Computed values

## rhombohedral beta-CuCNS, substitutional Sn impurity at the Cu site (Sn_{Cu}), substitution level 1/8
DFT-PBEsol results
M_tot per cell: 1 Bohr magnetons

## Mg-Ga compound Mg2Ga (P63/mmc)
vdW-DF2 results
enthalpy of formation: -0.04 eV/atom
measured: Mg2Ga (P-62c): formation enthalpy -27.2 kJ/mol (derived from measured fusion and liquid mixing enthalpies, fusion and mixing calorimetry)

## BaGeAs (P-6m2)
MACE-MPA-0 (machine-learned potential) results
lowest Γ-point phonon frequency excluding acoustic modes (imaginary reported as negative): 48.99 1/cm

## Mo2NbSe4Te2 (Cm), nanosheet, 2L
rVV10 results
workfunction: 5.34 eV

## BaCuSF, (100) film, about 8 Å thick
DFT-r2SCAN results
conduction band minimum below the vacuum level: 1.54 eV

## Mg2CdZnO4 (magnesium cadmium zinc oxide) (Cm), (0 1 0)-oriented surface, thickness t = 5.0 Å
DFT (LDA) results
computed bandgap: 1.70 eV

## Sr-Ca-Zn-Ga compound SrCa2Zn5Ga4 (C2)
SG4 results
volume per atom: 19.0 Å³ per atom

## Pd-Ga-Al compound PdGa4Al (I4/mcm), neutral antisite Ga on the Pd sublattice (Ga_{Pd}), 24 atoms per supercell
PBEsol+DMFT results
largest long-lived d-shell local moment in the paramagnetic state: 0.000 Bohr magnetons
largest instantaneous d-shell moment m_inst: 0.777 Bohr magnetons

## SrBaSe2O6 (R-3), substitutional Sb impurity at the Se site (Sb_{Se}), substitution level 1/8
DFT-r2SCAN results
remark: doubtful: the result may have an error that comes from the set-up or the analysis
highest spin moment of any atom: 0.156 Bohr magnetons

## Zr2Ti2VN5 (I4mm), (110) surface, 4.4 Å film
DFT-r2SCAN results
average nearest-neighbor distance ⟨dNN⟩: 2.069 Å
height difference between the highest and lowest nuclei in the film: 2.376 Å
shortest interatomic contact: 1.998 Å

## Co-Mg-Al compound Co2MgAl (I4/mmm)
SevenNet-l3i5 (machine-learned potential) results
arithmetic mean of the Voigt and Reuss shear moduli: 65.72 GPa
Hill-averaged Young's modulus: 171.8 GPa
isotropic Poisson ratio (VRH): 0.307
speed of sound (longitudinal, polycrystalline): 6.426 km/s
transverse sound velocity vt of the polycrystalline aggregate: 3.391 km/s
θD^el: 489.1 K

## TiMoC (titanium molybdenum carbide) (I41md)
DFT-HSE06 results
DOS near EF (about ±0.4 eV): 0.462 states/eV per atom

## Mn-Ga compound Mn5Ga6 (Immm), (0 0 1)-oriented surface, thickness t = 17.7 Å
DFT-PBEsol results
workfunction: 4.50 eV

## Be2HgZn3Te6 (beryllium mercury zinc telluride) (Cm), neutral Te monovacancy (V_{Te}) (site 1 of 6), 36 atoms per supercell
optB86b-vdW results
computed maximum gap around the Fermi energy: 1.137 eV
computed energy of the lowest unoccupied state relative to the highest occupied state: 1.137 eV

## Sc-Au-Ag-Ga compound ScAuAgGa (F-43m)
PET-OMAD-S (machine-learned potential) results
enthalpy of formation: -0.50 eV/atom

## W-Cr compound W13Cr3 (Amm2), substitutional Ti impurity at the W site (Ti_{W}) (site 2 of 7), substitution level 1/26
DFT-HSE06 results
ΔE_sub: -0.62 eV

## In6P2AsSb3 (Pmm2), neutral In monovacancy (V_{In}) (site 2 of 6), 24 atoms per supercell, pure elements as reference
MACE-MPA-0+D3(BJ) (machine-learned potential) results
energy of formation: 1.99 eV

## Bi3InSe6 (bismuth indium selenide) (Cmc21)
DFT-r2SCAN results
volume per atom: 29.1 Å³ per atom

## MgCr4S8 (magnesium chromium sulfide) (R-3m)
DFT (LDA) results
DOS near EF (about ±0.4 eV): 0.611 states/eV per atom
DOS spin polarization near EF: 86.39 %
highest spin moment of any atom: 2.687 Bohr magnetons

## WPt12 (Im-3), (001) surface, 7.4 Å film
r2SCAN+D3(BJ) results
DOS near EF (about ±0.2 eV): 1.050 states/eV per atom

## NbHf6C4N3 (Cm), neutral N monovacancy (V_{N}) (site 2 of 3), 42 atoms per supercell
DFT-r2SCAN results
DOS near EF (about ±0.4 eV): 0.197 states/eV per atom

## Y-Ir-Ni compound Y5Ir4Ni (P4/mmm), (1 0 1)-oriented surface, thickness t = 9.8 Å
BEEF-vdW results
remark: doubtful: it includes the strain energy of another functional's geometry
E_surf: 1.88 J m⁻²

## TiSn2PtS8 (P2/m), neutral H interstitial, 24-atom cell
optB86b-vdW results
DOS near EF (about ±0.4 eV): 0.149 states/eV per atom

## CaSb (calcium antimonide) (P63/mmc), (10-10)-oriented surface, thickness t = 12.3 Å
DFT-r2SCAN results
remark: doubtful
workfunction: 3.12 eV